{"compound": "bare (0001)-oriented ruthenium surface", "system": "surface Ru atom (bonded to H and 9 Ru, and to C and Si of the adsorbate; 0.1 Å above the adsorbate-free surface's top heavy atom; one of 2 alike) beside the adsorbed product of the step SiMe3(NMe2) → SiMe3* + NMe2*, adsorption density 0.99 nm⁻²", "method": "PBEsol ΔSCF on r2SCAN+rVV10 geometries", "remark": "its lab check passed, but had no case like this; the product may have lower forms", "Ru 3d5/2 BE (vs. EF, one-point calibration to experiment) [eV]": 279.77, "Ru 3d5/2 binding energy shift relative to the substrate peak [eV]": -0.22}